Calculated properties

r2SCAN run on δ-NiIn [Pm-3m] finished: V/N = 15 Å^3/atom
perturbation theory (r2SCAN) run on AlCNSi [Pmn21], temperature: 900, bands: hse06, carriers: holes, doping: 19 finished: AMSET input high-frequency relative permittivity = 5.4
r2SCAN run on AlHfNi [P-62m] finished: crystal density = 9.51 g/cc, formation energy with respect to competing phases = -65 meV/atom, cohesive energy per atom = 5.57 eV atom⁻¹, Fermi-level density of states = 0.33 per eV per atom
r2SCAN run on HfTcB2 [Pnma] finished: magnetic moment per atom = 0.0 μB/atom
r2SCAN run on B2MnTi2 [P4/mbm] finished: bulk modulus B = 239 GPa
DD-RSH-CAM with spin-orbit coupling run on Cd2MgTe3 [Cc] finished: calculated DD-RSH-CAM direct–fundamental gap difference Eg,dir − Eg = 0.00 eV
r2SCAN run on Be2Mo2Ta [P4/mbm], (100) slab finished: work function φ = 4.2 eV
HSE06 run on KCuSc2Se4 [Cmcm] finished: V/N = 23 Å^3/atom
r2SCAN+rVV10 run on Ga2SbSc5 [Cmcm] finished: principal EFG component Vzz at Sb = 10.42 10²¹ V/m², Sb quadrupolar asymmetry parameter ηQ = 0.12, highest zero-field quadrupole resonance frequency of antimony-121 = 40.9 MHz
Boltzmann equation in the hybrid HSE06, with Sb's mass set to 74.9 run on BeGe2Sb4Zn [I-42m], temperature: 300, mass of: Sb, mass: 74.9 finished: average phonon linewidth-to-frequency ratio at room temperature from the HSE06 Boltzmann transport equation with the mass of one element altered = 0.50 %, κC/(κP + κC) at room temperature (phonon BTE, HSE06, mass substitution on one element) = 0.00 %, four-phonon scattering fraction for heat-carrying phonons at room temperature (BTE, HSE06, one element's mass changed) = 10.0 %, κL-weighted median phonon MFP at room temperature (HSE06 BTE, one element's atomic mass modified) = 343.1 nm
AMSET (on r2SCAN's bands) run on KSb2Se4 [P-1] finished: electron mobility (μe) in the PD = 19.1 cm² V⁻¹ s⁻¹, hole drift mobility in the photodiode = 12.4 cm² V⁻¹ s⁻¹
HSE06 run on AlCdSSb [R3m] finished: V/N = 27 Å^3/atom